Simulation summary

| Compound | Case | Method | Remark | Adsorption energy E_ads (negative = bound) [eV] | Shift in adsorption energy vs. the clean surface (positive if weaker) [eV] |
|---|---|---|---|---|---|
| N2 adsorbed on Mo(110) precovered with 1.8 CH2CHCHCH2 per nm² | 1.12 nm² cell | r²SCAN+rVV10//rev-vdW-DF2 | the same calculation in rev-vdW-DF2 missed its lab check on clean surfaces; the layer has a lower arrangement that the search missed | -1.79 | 0.01 |